Calculated properties

## zircon (ZrSiO4), Al dopant on a Si site, net spin 2 μB at charge +1 and 1 μB at charge 0
DD-r²SCAN results
remark: the same atoms are lower as another defect; the carrier changes its orbital on the way; from an extrapolated curve; such barriers missed their lab check, and real ones can be far lower
classical capture barrier from the configuration-coordinate curves (hole capture at charge 0): 0.02 eV
Marcus capture barrier (hole capture at charge 0): 0.02 eV

## HfZrO4 in Pc, Ge on Hf's site, net spin 0 μB at charge 0 and 1 μB at charge -1
HSE06 results
remark: one charge is never the lowest (negative U); one vibration describes it poorly; from an extrapolated curve; such barriers missed their lab check, and real ones can be far lower
classical capture barrier from the configuration-coordinate curves (electron capture at charge 0): 0.04 eV
Marcus capture barrier (electron capture at charge 0): 0.02 eV

## low quartz (SiO2), F at an interstitial site paired with a Hf dopant on a Si site, net spin 0 μB at charge +1 and 1 μB at charge 0, in a metastable form at charge +1
HSE06 results
remark: the same atoms are lower as another defect; one vibration describes it poorly; such barriers missed their lab check, and real ones can be far lower
classical capture barrier from the configuration-coordinate curves (hole capture at charge 0): 0.67 eV

## 4H-SiC, H at an interstitial site paired with a Si vacancy, on the quasi-cubic site of Si, net spin 1 μB at charge -2 and 0 μB at charge -3
DD-r²SCAN results
remark: such barriers missed their lab check, and real ones can be far lower
classical capture barrier from the configuration-coordinate curves (electron capture at charge -2): 0.04 eV
Marcus capture barrier (electron capture at charge -2): 0.05 eV

## GaN, F at an interstitial site paired with a Li dopant on a Ga site, net spin 1 μB at charge -2 and 0 μB at charge -3
DD-r²SCAN results
remark: the pair isn't bound at some charges; from an extrapolated curve; such barriers missed their lab check, and real ones can be far lower
classical capture barrier from the configuration-coordinate curves (hole capture at charge -3): 1.02 eV

## monoclinic HfO2, O vacancy paired with a Ca dopant on a Hf site, on the O site with 3 Hf neighbours at a mean 2.08 Å, net spin 1 μB at charge +1 and 0 μB at charge 0
r2SCAN results
remark: one charge is never the lowest (negative U); one charge would lose its carrier to a band; from an extrapolated curve; such barriers missed their lab check, and real ones can be far lower
classical capture barrier from the configuration-coordinate curves (electron capture at charge +1): 2.49 eV

## β-Si3N4, N vacancy paired with a B dopant on a Si site, on the N site with 3 Si neighbours at a mean 1.73 Å, net spin 0 μB at charge +2 and 1 μB at charge +1
HISS results
remark: one charge is never the lowest (negative U); from an extrapolated curve; such barriers missed their lab check, and real ones can be far lower
classical capture barrier from the configuration-coordinate curves (electron capture at charge +2): 0.71 eV

## corundum (Al2O3), Hg dopant on an Al site, net spin 2 μB at charge +1 and 1 μB at charge 0
HISS results
remark: such barriers missed their lab check, and real ones can be far lower
classical capture barrier from the configuration-coordinate curves (hole capture at charge 0): 0.24 eV
Marcus capture barrier (hole capture at charge 0): 0.17 eV

## wurtzite AlN in P63mc, interstitial N, net spin 1 μB at charge +2 and 2 μB at charge +1
r2SCAN results
remark: one charge would lose its carrier to a band; such barriers missed their lab check, and real ones can be far lower
classical capture barrier from the configuration-coordinate curves (hole capture at charge +1): 0.23 eV

## rutile (TiO2), Ga dopant on a Ti site, net spin 1 μB at charge 0 and 0 μB at charge -1
HISS results
remark: depends on the cell's size; the host also self-traps holes; from an extrapolated curve; such barriers missed their lab check, and real ones can be far lower
classical capture barrier from the configuration-coordinate curves (hole capture at charge -1): 0.09 eV
Marcus capture barrier (hole capture at charge -1): 0.08 eV

## ZnGaInO4 in P2/m, Zn vacancy paired with a N dopant on an O site, with its cations ordered, on the O site with 2 Ga + 2 Zn neighbours at a mean 2.03 Å, net spin 0 μB at charge -1 and 1 μB at charge -2, in a metastable form at charge -1
HSE06 results
remark: one charge is never the lowest (negative U); a lower electronic state was found; such barriers missed their lab check, and real ones can be far lower
classical capture barrier from the configuration-coordinate curves (electron capture at charge -1): 0.53 eV
Marcus capture barrier (electron capture at charge -1): 0.75 eV
classical capture barrier from the configuration-coordinate curves (hole capture at charge -2): 0.00 eV
Marcus capture barrier (hole capture at charge -2): 0.00 eV

## C in Fd-3m, H at an interstitial site paired with a Sn substitutional, net spin 1 μB at charge 0 and 0 μB at charge -1
HSE06 results
remark: the pair isn't bound at some charges; from an extrapolated curve; such barriers missed their lab check, and real ones can be far lower
classical capture barrier from the configuration-coordinate curves (electron capture at charge 0): 2.03 eV

## Si, C substitutional paired with a Bi substitutional, net spin 0 μB at charge +1 and 1 μB at charge 0
HISS results
remark: such barriers missed their lab check, and real ones can be far lower
classical capture barrier from the configuration-coordinate curves (hole capture at charge 0): 0.12 eV

## monoclinic Ga2O3, Na dopant on a Ga site, on the Ga site with 6 O neighbours at a mean 2.00 Å, net spin 1 μB at charge -1 and 0 μB at charge -2
HISS results
remark: the host also self-traps holes; from an extrapolated curve; such barriers missed their lab check, and real ones can be far lower
classical capture barrier from the configuration-coordinate curves (hole capture at charge -2): 0.12 eV

## wurtzite BeO in P6_3mc, F dopant on an O site, net spin 0 μB at charge +1 and 1 μB at charge 0
DD-r²SCAN results
remark: one charge is never the lowest (negative U); the carrier changes its orbital on the way; from an extrapolated curve; such barriers missed their lab check, and real ones can be far lower
classical capture barrier from the configuration-coordinate curves (electron capture at charge +1): 0.01 eV
Marcus capture barrier (electron capture at charge +1): 0.02 eV

## zinc-blende Si0.5Ge0.5, Si vacancy paired with a Sb dopant on a Si site, an ordered alloy, net spin 1 μB at charge 0 and 2 μB at charge -1
HSE06 results
remark: the same atoms are lower as another defect; the spin is unsure; from an extrapolated curve; such barriers missed their lab check, and real ones can be far lower
classical capture barrier from the configuration-coordinate curves (electron capture at charge 0): 0.54 eV
classical capture barrier from the configuration-coordinate curves (hole capture at charge -1): 0.35 eV

## tetragonal SrTiO3 in I4/mcm, Pt on Ti's site, net spin 0 μB at charge 0 and 1 μB at charge -1
r2SCAN results
remark: one charge would lose its carrier to a band; depends on the cell's size; may include a distortion of the host itself; such barriers missed their lab check, and real ones can be far lower
classical capture barrier from the configuration-coordinate curves (hole capture at charge -1): 0.63 eV

## ZnO, Zn vacancy paired with a F dopant on an O site, net spin 1 μB at charge 0 and 0 μB at charge -1
HISS results
remark: such barriers missed their lab check, and real ones can be far lower
classical capture barrier from the configuration-coordinate curves (electron capture at charge 0): 0.24 eV
Marcus capture barrier (electron capture at charge 0): 0.35 eV
Marcus capture barrier (hole capture at charge -1): 0.02 eV

## c-In2O3, In vacancy paired with a Mg dopant on an In site, on the In site with 6 O neighbours at a mean 2.18 Å and the In site with 6 O neighbours at a mean 2.19 Å, net spin 2 μB at charge 0 and 1 μB at charge -1
r2SCAN results
remark: the carrier moves to other atoms on the way, and a lower barrier may exist; the host also self-traps holes; from an extrapolated curve; such barriers missed their lab check, and real ones can be far lower
classical capture barrier from the configuration-coordinate curves (hole capture at charge -1): 0.03 eV

## GaP, Ag dopant on a Ga site, net spin 1 μB at charge -1 and 0 μB at charge -2
r2SCAN results
remark: such barriers missed their lab check, and real ones can be far lower
classical capture barrier from the configuration-coordinate curves (electron capture at charge -1): 2.36 eV
Marcus capture barrier (hole capture at charge -2): 0.78 eV

## GaAs, Ga vacancy paired with a Zn dopant on a Ga site, net spin 0 μB at charge -2 and 1 μB at charge -3
r2SCAN results
remark: the same atoms are lower as another defect; the spin is unsure; the pair isn't bound at some charges; such barriers missed their lab check, and real ones can be far lower
classical capture barrier from the configuration-coordinate curves (electron capture at charge -2): 0.50 eV
Marcus capture barrier (electron capture at charge -2): 0.91 eV

## hexagonal La2O3, Ti dopant on a La site, net spin 1 μB at charge 0 and 0 μB at charge -1, in a metastable form at charge -1
r2SCAN results
remark: from an extrapolated curve; such barriers missed their lab check, and real ones can be far lower
classical capture barrier from the configuration-coordinate curves (electron capture at charge 0): 0.19 eV
Marcus capture barrier (electron capture at charge 0): 0.20 eV

## zinc-blende ZnS, S vacancy, net spin 1 μB at charge +1 and 0 μB at charge 0
r2SCAN results
remark: one charge is never the lowest (negative U); one vibration describes it poorly; such barriers missed their lab check, and real ones can be far lower
classical capture barrier from the configuration-coordinate curves (electron capture at charge +1): 0.16 eV
classical capture barrier from the configuration-coordinate curves (hole capture at charge 0): 0.06 eV

## MgO, C dopant on an O site, net spin 1 μB at charge +3 and 2 μB at charge +2, in a metastable form at charge +2
r2SCAN results
remark: it has rearranged away from the named sites; one charge is never the lowest (negative U); a lower electronic state was found; from an extrapolated curve; such barriers missed their lab check, and real ones can be far lower
classical capture barrier from the configuration-coordinate curves (electron capture at charge +3): 0.19 eV